First-principles data

We ran PBEsol on r2SCAN geometries on dissolved Sn in WN in Pm-3m (rich limits set by the pure elements or spontaneous vacancies, ignoring other compounds) (remark: not checked against measurements; this route is in doubt) and found that its equilibrium activation energy of diffusion as an interstitial, from its most stable site (W-rich) is 5.89 eV and its equilibrium activation energy of diffusion as an interstitial, from its most stable site (N-rich) is 6.99 eV. We ran optB86b-vdW on r2SCAN geometries on dissolved Re in Ta4N5 in I4/m (rich limits set by the pure elements or spontaneous vacancies, ignoring other compounds) (remark: not checked against measurements; this route is in doubt) and found that its equilibrium activation energy of diffusion as an interstitial, from its most stable site (Ta-rich) is 4.91 eV and its equilibrium activation energy of diffusion as an interstitial, from its most stable site (N-rich) is 7.46 eV.